- Ta-doped W(100) (one substitutional Ta in the topmost layer): BEEF-vdW on rescaled rev-vdW-DF2 geometries (remark: the same calculation in rev-vdW-DF2 missed its lab check on pure metals; a whole plane shifted sideways, so it may depend on the slab's size) substitution energy (Ta taken from solid Ta, W returned to solid W) -0.65 eV, segregation energy (from the like site 4.6 Å deep, negative if this site is favored) -0.39 eV
- As in place of one Si atom in the top plane of the Ru/Si-terminated CsCl-type RuSi(110) surface: BEEF-vdW on rescaled rev-vdW-DF2 geometries (remark: the same calculation in rev-vdW-DF2 missed its lab check on pure metals) substitution energy (As taken from gaseous AsH3 minus 3/2 H2, Si returned to solid Si) -0.61 eV, segregation energy (from the like site 4.2 Å deep, negative if this site is favored) -1.36 eV
- substitutional O at the Ta site 3.3 Å below the Si-terminated TaSi2(10-12) surface, oxygen relaxes away from the ideal site: BEEF-vdW on rescaled rev-vdW-DF2 geometries (remark: the same calculation in rev-vdW-DF2 missed its lab check on pure metals) substitution energy (O taken from gaseous H2O minus H2, Ta returned to solid Ta) 3.72 eV, segregation energy (from the like site 4.2 Å deep, negative if this site is favored) -0.51 eV
- Mg_Pd defect 4.5 Å below the Pd(111) surface: RPBE on rescaled rev-vdW-DF2 geometries (remark: the same calculation in rev-vdW-DF2 missed its lab check on pure metals) substitution energy (Mg taken from solid Mg, Pd returned to solid Pd) -2.15 eV
- Al-terminated Al3Ta(110) slab with W substituted at one Al site 5.3 Å below the surface: BEEF-vdW on rescaled rev-vdW-DF2 geometries (remark: the same calculation in rev-vdW-DF2 missed its lab check on pure metals) substitution energy (W taken from solid W, Al returned to solid Al) 1.83 eV
- single B dopant replacing a host atom 2.1 Å under the Cu(111) surface: BEEF-vdW on rescaled rev-vdW-DF2 geometries (remark: the same calculation in rev-vdW-DF2 missed its lab check on pure metals) substitution energy (B taken from gaseous BH3 minus 3/2 H2, Cu returned to solid Cu) 0.97 eV, segregation energy (from the like site 4.1 Å deep, negative if this site is favored) -0.06 eV
- P in place of one Si atom in the top plane of the Si/Ti-terminated Ti5Si3(0001) surface: BEEF-vdW on rescaled rev-vdW-DF2 geometries (remark: the same calculation in rev-vdW-DF2 missed its lab check on pure metals) substitution energy (P taken from gaseous PH3 minus 3/2 H2, Si returned to solid Si) -1.67 eV, segregation energy (from the like site 5.1 Å deep, negative if this site is favored) -0.55 eV
- O_Ir defect 1.8 Å below the Ir(100) surface, oxygen relaxes away from the ideal site: BEEF-vdW on rescaled rev-vdW-DF2 geometries (remark: the same calculation in rev-vdW-DF2 missed its lab check on pure metals; the real surface reconstructs, unlike this one; metastable, as the impurity lies over 1 eV lower away from the site) substitution energy (O taken from gaseous H2O minus H2, Ir returned to solid Ir) 4.23 eV, segregation energy (from the like site 3.8 Å deep, negative if this site is favored) -0.17 eV
- substitutional Sc at a top-layer Al site of the Al/Ni-terminated NiAl(110) surface: RPBE on rescaled rev-vdW-DF2 geometries (remark: the same calculation in rev-vdW-DF2 missed its lab check on pure metals) substitution energy (Sc taken from solid Sc, Al returned to solid Al) -0.22 eV, segregation energy (from the like site 4.2 Å deep, negative if this site is favored) -0.79 eV
- Ta in place of one Rh atom 5.2 Å below the Rh(110) surface: rev-vdW-DF2 (remark: this method missed its lab check on pure metals) substitution energy (Ta taken from solid Ta, Rh returned to solid Rh) -2.11 eV
- substitutional I at the Ir site 3.5 Å below the Si-terminated IrSi(011) surface, unit cell with b < a < c: r2SCAN+rVV10 on rescaled rev-vdW-DF2 geometries (remark: the same calculation in rev-vdW-DF2 missed its lab check on pure metals; a whole plane shifted sideways, so it may depend on the slab's size; metastable, as a structure with a displaced host atom lies lower) substitution energy (I taken from gaseous HI minus ½ H2, Ir returned to solid Ir) 4.99 eV
- Cl in place of one Al atom in the top plane of the Al-terminated RuAl(100) surface: RPBE on rescaled rev-vdW-DF2 geometries (remark: the same calculation in rev-vdW-DF2 missed its lab check on pure metals; metastable, as the impurity lies over 1 eV lower away from the site) substitution energy (Cl taken from gaseous HCl minus ½ H2, Al returned to solid Al) 2.70 eV, segregation energy (from the like site 5.8 Å deep, negative if this site is favored) -2.73 eV
- Ge substituting for one Si atom at a depth of 0.3 Å in Ni/Si-terminated NiSi(111), unit cell with b < a < c: RPBE on rescaled rev-vdW-DF2 geometries (remark: the same calculation in rev-vdW-DF2 missed its lab check on pure metals) substitution energy (Ge taken from solid Ge, Si returned to solid Si) -0.06 eV, segregation energy (from the like site 4.9 Å deep, negative if this site is favored) -0.55 eV
- B in place of one Mo atom 4.6 Å below the Si-terminated hexagonal MoSi2(10-11) surface, B relaxes off the site: BEEF-vdW on rescaled rev-vdW-DF2 geometries (remark: the same calculation in rev-vdW-DF2 missed its lab check on pure metals; metastable, as the impurity lies lower away from the site) substitution energy (B taken from gaseous BH3 minus 3/2 H2, Mo returned to solid Mo) 3.85 eV
- Cl substituting for one Ru atom at a depth of 0.3 Å in Ru(10-11), chlorine relaxes away from the ideal site: rev-vdW-DF2 (remark: this method missed its lab check on pure metals) substitution energy (Cl taken from gaseous HCl minus ½ H2, Ru returned to solid Ru) -0.45 eV, segregation energy (from the like site 4.4 Å deep, negative if this site is favored) -4.76 eV
- Cu_Ta substitutional defect in amorphous TaN, mean value over the sites sampled: r²SCAN (remark: not checked against measurements; a learned potential made the glass) substitution energy (against bulk Cu and bulk Ta) 2.21 eV
- Li_Ti substitutional defect in amorphous TiN, mean value over the sites sampled: r²SCAN (remark: not checked against measurements; a learned potential made the glass) substitution energy (against bulk Li and bulk Ti) 1.21 eV
- Si-terminated PtSi(011) slab with O substituted at one Si site 5.1 Å below the surface, cell edges b₀ < a₀ < c₀, O sits off the site in the optimized structure: rev-vdW-DF2 (remark: this method missed its lab check on pure metals) substitution energy (O taken from gaseous H2O minus H2, Si returned to solid Si) 2.92 eV
- W_Al defect 2.4 Å below the Al(111) surface: r2SCAN+rVV10 on rescaled rev-vdW-DF2 geometries (remark: the same calculation in rev-vdW-DF2 missed its lab check on pure metals) substitution energy (W taken from solid W, Al returned to solid Al) -0.08 eV, segregation energy (from the like site 4.7 Å deep, negative if this site is favored) 0.38 eV
- Co/Si-terminated CoSi(100) with one Co atom 0.9 Å below the surface replaced by Hf: r2SCAN+rVV10 on rescaled rev-vdW-DF2 geometries (remark: the same calculation in rev-vdW-DF2 missed its lab check on pure metals; the slab may have a lower magnetic state; the clean slab may be magnetic) substitution energy (Hf taken from solid Hf, Co returned to ferromagnetic solid Co) -0.17 eV
- Si-terminated tetragonal WSi2(112) with one W atom 3.1 Å below the surface replaced by Mg: rev-vdW-DF2 (remark: this method missed its lab check on pure metals) substitution energy (Mg taken from solid Mg, W returned to solid W) 1.95 eV, segregation energy (from the like site 5.1 Å deep, negative if this site is favored) -0.22 eV
- Al-terminated Al3Ti(110) slab with B substituted at one Al site 1.1 Å below the surface, boron relaxes away from the ideal site: rev-vdW-DF2 (remark: this method missed its lab check on pure metals) substitution energy (B taken from gaseous BH3 minus 3/2 H2, Al returned to solid Al) 0.94 eV, segregation energy (from the like site 4.0 Å deep, negative if this site is favored) 0.60 eV
- Si-doped Mo(110) (one substitutional Si in the topmost layer): RPBE on rescaled rev-vdW-DF2 geometries (remark: the same calculation in rev-vdW-DF2 missed its lab check on pure metals) substitution energy (Si taken from solid Si, Mo returned to solid Mo) -1.48 eV, segregation energy (from the like site 4.4 Å deep, negative if this site is favored) -1.05 eV
- Rh_Cu substitutional defect in amorphous Cu50Ta50, mean value over the sites sampled: RPBE on r2SCAN geometries (remark: not checked against measurements; a learned potential made the glass; only 2 sites gave a value) substitution energy (against bulk Rh and bulk Cu) -1.07 eV